[transition-state theory on rev-vdW-DF2//r2SCAN+rVV10] TiN(111), with a full layer of O in the places of the next N, and H on one O in three, reaction O-H* + Mo(C6H6)2 → O-Mo(C6H6)(C6H6·H)*, 0.93 nm² cell, gas at 10 Pa (remark: this method missed its lab check on sticking probabilities; a lower path may exist; a structure isn't fully relaxed; the path was followed in a higher electronic state; the product can fall back, so it assumes a further step that takes 1 s; with estimated vibrations): log10 of net reaction events per site per second at 150 °C, disregarding competing reactions = -16.7, log10 of net reaction events per site per second at 250 °C, disregarding competing reactions = -15.9, log10 of net reaction events per site per second at 350 °C, disregarding competing reactions = -15.3, log10 of net reaction events per site per second at 450 °C, disregarding competing reactions = -14.8